Calculated properties

Formula & System & Method & Result \\
\hline
gas-phase reaction InPh3 → InPh2 + Ph & - & PBE0-D3(BJ) & In-C distance to the leaving ligand in the reactant 2.144 Å; total Wiberg-Mayer bond order to the leaving ligand 0.84; relaxed force constant of the bond that breaks 201 N/m; Bader charge on the leaving ligand in the reactant -0.42 e; electronic dissociation energy to unrelaxed fragments 327 kJ/mol \\
the gas-phase reaction In(CF3)Cl2 → InCl2 + CF3 & - & PBE0-D3(BJ) & In-C distance to the leaving ligand in the reactant 2.210 Å; total Wiberg-Mayer bond order to the leaving ligand 0.73; relaxed force constant of the bond that breaks 172 N/m; Bader charge on the leaving ligand in the reactant -0.39 e; electronic dissociation energy to unrelaxed fragments 233 kJ/mol \\
gas-phase reaction InMe2 → InMe + Me & - & PBE0-D3(BJ) & In-C distance to the leaving ligand in the reactant 2.197 Å; total Wiberg-Mayer bond order to the leaving ligand 0.87; relaxed force constant of the bond that breaks 154 N/m; Bader charge on the leaving ligand in the reactant -0.39 e; electronic dissociation energy to unrelaxed fragments 156 kJ/mol \\
the gas-phase reaction InMe2(SiH3) → InMe(SiH3) + Me & - & PBE0-D3(BJ) & In-C distance to the leaving ligand in the reactant 2.164 Å; total Wiberg-Mayer bond order to the leaving ligand 0.86; relaxed force constant of the bond that breaks 185 N/m; Bader charge on the leaving ligand in the reactant -0.40 e; electronic dissociation energy to unrelaxed fragments 300 kJ/mol \\
gas-phase reaction InH2(iBu) → InH2 + iBu & - & PBE0-D3(BJ) & In-C distance to the leaving ligand in the reactant 2.170 Å; total Wiberg-Mayer bond order to the leaving ligand 0.87; relaxed force constant of the bond that breaks 180 N/m; Bader charge on the leaving ligand in the reactant -0.37 e; electronic dissociation energy to unrelaxed fragments 292 kJ/mol \\
gas-phase reaction InEt2 → InEt + Et & - & PBE0-D3(BJ) & In-C distance to the leaving ligand in the reactant 2.220 Å; total Wiberg-Mayer bond order to the leaving ligand 0.84; relaxed force constant of the bond that breaks 139 N/m; Bader charge on the leaving ligand in the reactant -0.36 e; electronic dissociation energy to unrelaxed fragments 136 kJ/mol \\
the gas-phase reaction In(dmp)3 → In(dmp)2 + dmp & dmp: 3-dimethylaminopropyl & PBE0-D3(BJ) & In-C distance to the leaving ligand in the reactant 2.197 Å; In-N distance to the leaving ligand in the reactant 3.589 Å; total Wiberg-Mayer bond order to the leaving ligand 0.80; relaxed force constant of the bond that breaks 164 N/m; Bader charge on the leaving ligand in the reactant -0.45 e; electronic dissociation energy to unrelaxed fragments 318 kJ/mol \\
the gas-phase reaction InMe(OMe)2 → In(OMe)2 + Me & - & PBE0-D3(BJ) & In-C distance to the leaving ligand in the reactant 2.123 Å; total Wiberg-Mayer bond order to the leaving ligand 0.91; relaxed force constant of the bond that breaks 208 N/m; Bader charge on the leaving ligand in the reactant -0.29 e; electronic dissociation energy to unrelaxed fragments 307 kJ/mol \\